Compound; Symmetry; Case; Theory; Theoretical E_g^dir [eV]; experiment
GaAlBP3; P3m1; -; PBEsol0; 2.238; -
SrCd2As2; P-3m1; -; WC; 0.165; -
LaYAl2O6; I-42m; -; HSE06@PBE; 5.433; -
Ca3ZnF8; Cmmm; -; AM05; 5.500; -
YSc2N3; P21/m; -; HSE06 hybrid DFT; 0.976; -
In3GaN4; P3m1; -; r2SCAN meta-GGA; 0.254; -
ordered Sn0.5Ge2.5N4; Pm; -1.2% biaxial strain in the (001) plane; DFT (PBE); 1.765; -
anatase HfO2; I41/amd; -; HSE06@PBE; 6.471; HfO2 (phase not stated): smallest direct gap 5.9 eV